crystal & space group & system & theory & remark & result \\
\hline
Cd3STe2 & P3m1, #156 & (11-20) surface, 11.1 Å film & HSE06 & - & nearest-neighbor distance averaged over all atoms 2.655 Å; slab thickness between the outermost nuclei 9.754 Å; shortest interatomic contact 2.468 Å \\
Fe2GeO5 & Cmcm, #63 & - & r2SCAN & - & net spin moment 1.25 Bohr magnetons per atom \\
Mg3Zn2Sn & P4/mmm & (110) surface, 11.7 Å film & HSE06 & doubtful: it includes the strain energy of another functional's geometry & specific surface energy 0.60 J m⁻² \\
Ba2Pt6GaGe & R-3m & neutral Pt vacancy, 30-atom cell & r2SCAN & - & mean radial displacement of the defect's first coordination shell (positive outward) 0.067 Å; largest displacement of a host atom 0.300 Å \\
NiCaSi3 & I4mm, #107 & - & BEEF-vdW & - & calculated electronic band gap 0.00 eV \\
AlAgMo3Nb3 & R3, #146 & neutral Ag(Mo), 32-atom cell, from the pure elements & r2SCAN & - & E_form 0.53 eV \\
SnTiBa2O6 & Fm-3m, #225 & - & vdW-DF3-opt1 & - & V/N 13.4 A^3/atom \\
ZrTi4Co & P4/mmm & - & MACE-MPA-0 (machine-learned potential) & - & Hill-averaged shear modulus G_H 34.85 GPa; modulus of elasticity (Hill average) 95.89 GPa; elastic tensor component C11 224.3 GPa; elastic tensor component C12 81.15 GPa; elastic tensor component C13 108.7 GPa; elastic tensor component C33 136.4 GPa \\